compound; system; method; remark; result
gaseous GaH(AsH3); name: (arsine)hydridogallium; ωB97M-V//ωB97X-D3(BJ); -; "proportion of Ga 4p character in the extra electron's orbital in the optimised anion structure 81 %; proportion of H 1s character in the extra electron's orbital in the optimised anion structure 9 %; proportion of As 4p character in the extra electron's orbital in the optimised anion structure 6 %; root-mean-square radius of the excess electron's orbital at the optimized anion geometry 2.6 Å"
gaseous GaMe(NH2)2; name: diamido(methyl)gallium; ωB97M-V//ωB97X-D3(BJ); the ion is at best metastable; "proportion of Ga 4p character in the extra electron's orbital in the optimised anion structure 32 %; proportion of Ga 4s character in the extra electron's orbital in the optimised anion structure 17 %; proportion of N 2p character in the extra electron's orbital in the optimised anion structure 14 %; proportion of H 1s character in the extra electron's orbital in the optimised anion structure 6 %; excess-electron orbital weight outside the occupied free-atom shells (relaxed anion) 24 %; root-mean-square radius of the excess electron's orbital at the optimized anion geometry 2.8 Å"
gaseous GaMe(PH3); name: methyl(phosphine)gallium; ωB97M-V//ωB97X-D3(BJ); "a structure keeps a stray imaginary mode; more diffuse functions might bind the anion more; the ion is at best metastable"; "proportion of Ga 4p character in the extra electron's orbital in the optimised anion structure 74 %; proportion of H 1s character in the extra electron's orbital in the optimised anion structure 12 %; proportion of P 3p character in the extra electron's orbital in the optimised anion structure 9 %; excess-electron orbital weight outside the occupied free-atom shells (relaxed anion) 5 %; root-mean-square radius of the excess electron's orbital at the optimized anion geometry 2.6 Å"
gaseous GaH2(PH3); name: dihydrido(phosphine)gallium; ωB97M-V//ωB97X-D3(BJ); -; "proportion of Ga 4p character in the extra electron's orbital in the optimised anion structure 53 %; proportion of Ga 4s character in the extra electron's orbital in the optimised anion structure 23 %; proportion of H 1s character in the extra electron's orbital in the optimised anion structure 17 %; root-mean-square radius of the excess electron's orbital at the optimized anion geometry 2.1 Å"
gaseous GaMe2(iPr); name: isopropyldimethylgallium; ωB97M-V//ωB97X-D3(BJ); the ion is at best metastable; "proportion of Ga 4p character in the extra electron's orbital in the optimised anion structure 54 %; proportion of Ga 4s character in the extra electron's orbital in the optimised anion structure 14 %; proportion of H 1s character in the extra electron's orbital in the optimised anion structure 9 %; proportion of C 2p character in the extra electron's orbital in the optimised anion structure 8 %; excess-electron orbital weight outside the occupied free-atom shells (relaxed anion) 12 %; root-mean-square radius of the excess electron's orbital at the optimized anion geometry 2.4 Å"